| Crystal | Functional | Remark | ε<sub>∞</sub> | Static relative permittivity |
|---|---|---|---|---|
| an amorphous solid of 6.6% La2O3, 3.5% Nb2O5, 19.4% B2O3, 8.1% SiO2, 62.4% MgO by moles | r2SCAN+rVV10 | a learned potential made the glass | 3.01 | 11.1 |
| melt-quenched amorphous Zn-Si-W-O (cation ratio Zn:Si:W = 66:26:8) | r2SCAN+rVV10 | a learned potential made the glass | 3.25 | 9.90 |
| melt-quenched amorphous Bi-Al-Te-O (cation ratio Bi:Al:Te = 46:40:14) | r2SCAN+rVV10 | a learned potential made the glass | 4.27 | 19.8 |
| amorphous Al40Mg31Si29 oxide | r2SCAN+rVV10 | a learned potential made the glass | 2.63 | 8.20 |
| amorphous Ti56Zr44 oxide | r2SCAN+rVV10 | a learned potential made the glass | 5.29 | 27.6 |
| melt-quenched amorphous Si-Ca-O (cation ratio Si:Ca = 83:17) | r2SCAN+rVV10 | a learned potential made the glass | 2.32 | 5.35 |
| melt-quenched amorphous B<sub>21.9</sub>Si<sub>15.8</sub>O<sub>57.9</sub>N<sub>4.4</sub> | r2SCAN+rVV10 | a learned potential made the glass; the cells have voids | 2.24 | 3.73 |
| amorphous Si84Ba16 oxide | r2SCAN+rVV10 | a learned potential made the glass | 2.37 | 5.97 |
| amorphous Ge59Ta31Zr5Te5 oxide | r2SCAN+rVV10 | a learned potential made the glass | 3.44 | 11.6 |
| amorphous In81Sn11Zn8 oxide | r2SCAN+rVV10 | a learned potential made the glass | 4.54 | 15.2 |
| amorphous Si77B23 oxynitride with 23% N | r2SCAN+rVV10 | a learned potential made the glass | 2.48 | 4.51 |
| melt-quenched amorphous Se-Ge-As (34 at.% Ge and 21 at.% As, balance Se) | r2SCAN+rVV10 | a learned potential made the glass | 9.26 | 14.2 |